rev-vdW-DF2//r2SCAN+rVV10 run on fivefold-coordinated site on the α-AlF₃ (011̄2) surface, reaction Al* + 3 F* + NH3(g) → Al vacancy + AlF2(NH2)(g) + HF(g) at a top Al atom (originally bonded to 5 F), 1.92 nm² cell (remark: r2SCAN+rVV10 missed its lab check on which materials etch) finished: energy of the overall reaction per atom removed = 5.58 eV
rev-vdW-DF2//r2SCAN+rVV10 run on fluorinated α-Al2O3(0001), with 15.3 F per nm², reaction Al* + 3 F* + 3 Ga(NMe2)3(g) → Al vacancy + Al(NMe2)3(g) + 3 GaF(NMe2)2(g) at a top Al atom (originally bonded to 3 O and 3 F), 1.37 nm² cell (remark: r2SCAN+rVV10 missed its lab check on which materials etch; the last uptake includes an O atom's return to its site) finished: energy of the overall reaction per atom removed = 4.95 eV
rev-vdW-DF2//r2SCAN+rVV10 run on beta-ZrF₄ (1̄11), reaction Zr* + 4 F* + C2H6(g) → Zr vacancy + ZrF3(C2H5)(g) + HF(g) at a top Zr atom (originally bonded to 6 F), 1.80 nm² cell (remark: r2SCAN+rVV10 missed its lab check on which materials etch) finished: energy of the overall reaction per atom removed = 4.40 eV
ωB97M-V//r2SCAN+rVV10 run on HfF₄(100) facet, reaction Hf* + 4 F* + 3 Hhfac(g) → Hf vacancy + HfF(hfac)3(g) + 3 HF(g) at a top Hf atom (originally bonded to 6 F), 1.52 nm² cell (remark: r2SCAN+rVV10 missed its lab check on which materials etch) finished: energy of the overall reaction per atom removed = 2.92 eV
HSE06-D3(BJ)//r2SCAN+rVV10 run on chlorinated m-HfO₂(1̄11) with 9.2 Cl/nm², reaction Hf* + 4 Cl* + 2 THF(g) → Hf vacancy + HfCl4(THF)2(g) at a top Hf atom (originally bonded to 4 O and 3 Cl), 1.31 nm² cell (remark: not checked against measurements; includes the strain of a crowded layer; may include a rearrangement of the surface) finished: energy of the overall reaction per atom removed = 0.12 eV
r2SCAN+rVV10 run on LaF₃(0001) facet, reaction La* + 3 F* + 3 H2(g) → La vacancy + LaH3(g) + 3 HF(g) at a top La atom (originally bonded to 9 F), 1.33 nm² cell (remark: this method missed its lab check on which materials etch) finished: energy of the overall reaction per atom removed = 13.98 eV
r2SCAN+rVV10 run on bulk In2O3 in Ia-3, etch reaction 1/2 In2O3(s) + 3 HCl(g) + 2 NMe3(g) → InCl3(NMe3)2(g) + 1.5 H2O(g) finished: energy of the overall reaction per atom removed = -2.82 eV
rev-vdW-DF2//r2SCAN+rVV10 run on bulk InF3 in R-3c, etch reaction InF3(s) + HNMe2(g) → InF2(NMe2)(g) + HF(g) (remark: only r2SCAN+rVV10 has a lab check's verdict) finished: energy of the overall reaction per atom removed = 3.24 eV
RPBE//r2SCAN+rVV10 run on fivefold-coordinated site on GaF₃(011̄2), reaction Ga* + 3 F* + CH4(g) → Ga vacancy + GaF2(CH3)(g) + HF(g) at a top Ga atom (originally bonded to 5 F), 2.01 nm² cell (remark: r2SCAN+rVV10 missed its lab check on which materials etch) finished: energy of the overall reaction per atom removed = 2.78 eV
rev-vdW-DF2//r2SCAN+rVV10 run on bulk solid YF₃ in Pnma, etch reaction YF3(s) + HI(g) → YF2I(g) + HF(g) (remark: only r2SCAN+rVV10 has a lab check's verdict) finished: energy of the overall reaction per atom removed = 4.24 eV
RPBE//r2SCAN+rVV10 run on bulk solid HfF₄ in C2/c, etch reaction HfF4(s) + CH4(g) → HfF3(CH3)(g) + HF(g) (remark: only r2SCAN+rVV10 has a lab check's verdict) finished: energy of the overall reaction per atom removed = 2.68 eV